Computed values

WRhNi2 in I4/mmm, -0.5% biaxial strain in the (100) plane / DFT-PBEsol / mean carrier speed at the Fermi energy 3.266 10⁵ m/s / strain-induced change in total energy 0.632 meV per atom / mean biaxial stress (tension positive) -1.656 GPa